Computed values

Crystal & Symmetry & Functional & Result \\
\hline
Ba6PtN & P-31m, #162 & r2SCAN+rVV10 & plasma energy ħω_p 1.63 eV; Fermi velocity v_F (rms) 3.11 ×10⁵ m/s; ρλ 61.7 ×10⁻¹⁶ Ω m²; lowest plasma frequency ω_p 1.36 eV; maximum plasma frequency 2.08 eV; ρ × λ (best axis) 41.2 ×10⁻¹⁶ Ω m² \\
Ca2NiAl3 & R-3m & DFT-r2SCAN & plasma energy ħω_p 4.75 eV; Fermi velocity v_F (rms) 5.94 ×10⁵ m/s; ρλ 13.6 ×10⁻¹⁶ Ω m²; lowest plasma frequency ω_p 4.48 eV; maximum plasma frequency 4.88 eV; ρ × λ (best axis) 13.1 ×10⁻¹⁶ Ω m² \\
LaSc2Al & P4/mmm, #123 & DFT-r2SCAN & plasma energy ħω_p 3.18 eV; Fermi velocity v_F (rms) 3.67 ×10⁵ m/s; ρλ 19.3 ×10⁻¹⁶ Ω m²; lowest plasma frequency ω_p 2.80 eV; maximum plasma frequency 3.36 eV; ρ × λ (best axis) 17.8 ×10⁻¹⁶ Ω m² \\
VCuZn6 & Amm2, #38 & DFT-r2SCAN & plasma energy ħω_p 3.05 eV; Fermi velocity v_F (rms) 4.24 ×10⁵ m/s; ρλ 24.4 ×10⁻¹⁶ Ω m²; lowest plasma frequency ω_p 2.75 eV; maximum plasma frequency 3.53 eV; ρ × λ (best axis) 19.1 ×10⁻¹⁶ Ω m² \\
MgIr2Si & Fm-3m, #225 & DFT-r2SCAN & plasma energy ħω_p 4.06 eV; Fermi velocity v_F (rms) 6.54 ×10⁵ m/s; ρλ 24.7 ×10⁻¹⁶ Ω m² \\
Mg3CuAu12 & P4/mmm, #123 & DFT-r2SCAN & plasma energy ħω_p 7.23 eV; Fermi velocity v_F (rms) 10.8 ×10⁵ m/s; ρλ 10.5 ×10⁻¹⁶ Ω m²; lowest plasma frequency ω_p 7.12 eV; maximum plasma frequency 7.29 eV; ρ × λ (best axis) 10.4 ×10⁻¹⁶ Ω m² \\
HfZr6Bi2 & P-62m, #189 & DFT-r2SCAN & plasma energy ħω_p 1.42 eV; Fermi velocity v_F (rms) 1.94 ×10⁵ m/s; ρλ 53.7 ×10⁻¹⁶ Ω m²; lowest plasma frequency ω_p 1.32 eV; maximum plasma frequency 1.59 eV; ρ × λ (best axis) 43.4 ×10⁻¹⁶ Ω m² \\
Mn6O5F7 & Amm2, #38 & r2SCAN+U & plasma energy ħω_p 1.50 eV; Fermi velocity v_F (rms) 2.81 ×10⁵ m/s; ρλ 69.6 ×10⁻¹⁶ Ω m²; lowest plasma frequency ω_p 0.12 eV; maximum plasma frequency 2.03 eV; ρ × λ (best axis) 34.1 ×10⁻¹⁶ Ω m² \\
CaMgGa4 & Immm, #71 & DFT-r2SCAN & plasma energy ħω_p 4.55 eV; Fermi velocity v_F (rms) 7.43 ×10⁵ m/s; ρλ 19.1 ×10⁻¹⁶ Ω m²; lowest plasma frequency ω_p 4.11 eV; maximum plasma frequency 4.96 eV; ρ × λ (best axis) 16.2 ×10⁻¹⁶ Ω m² \\
AgTe & C2/m & r2SCAN+rVV10 & plasma energy ħω_p 5.32 eV; Fermi velocity v_F (rms) 8.15 ×10⁵ m/s; ρλ 17.1 ×10⁻¹⁶ Ω m²; lowest plasma frequency ω_p 1.86 eV; maximum plasma frequency 8.37 eV; ρ × λ (best axis) 8.51 ×10⁻¹⁶ Ω m² \\
La6As3Se2S & C2/m, #12 & r2SCAN+rVV10 & plasma energy ħω_p 3.97 eV; Fermi velocity v_F (rms) 6.75 ×10⁵ m/s; ρλ 21.8 ×10⁻¹⁶ Ω m²; lowest plasma frequency ω_p 3.85 eV; maximum plasma frequency 4.16 eV; ρ × λ (best axis) 20.2 ×10⁻¹⁶ Ω m² \\
Mg5Zr3 & Cmmm & DFT-r2SCAN & plasma energy ħω_p 2.50 eV; Fermi velocity v_F (rms) 2.82 ×10⁵ m/s; ρλ 24.3 ×10⁻¹⁶ Ω m²; lowest plasma frequency ω_p 1.79 eV; maximum plasma frequency 3.25 eV; ρ × λ (best axis) 15.5 ×10⁻¹⁶ Ω m² \\